Simulation summary

When PbZn3Se3Te [R3m] is calculated with DFT (r2SCAN), the crystal density is 5.747 g cm⁻³, the mean nearest-neighbour distance is 2.553 Å, the cell parameter a is 4.158 Å, the unit cell dimension c is 44.46 Å and the mean distance d_avg of the 4 nearest atoms from the Pb site is 2.998 Å. When Ba2GaBiO6 [Fm-3m] is calculated with DFT (PBEsol), the polycrystalline longitudinal elastic wave velocity vl is 5.483 km s⁻¹, the transverse wave speed cT in a polycrystalline solid is 3.165 km s⁻¹ and the elastic Debye temperature θD is 435.8 K. When HfNi4Ga [Cmmm] is calculated with DFT (PBEsol), the polycrystalline longitudinal elastic wave velocity vl is 5.486 km s⁻¹, the transverse wave speed cT in a polycrystalline solid is 2.930 km s⁻¹ and the elastic Debye temperature θD is 417.3 K. When MgLiCuSnS4 [I-4] is calculated with hybrid DFT (HSE06), the calculated band gap is 2.29 eV.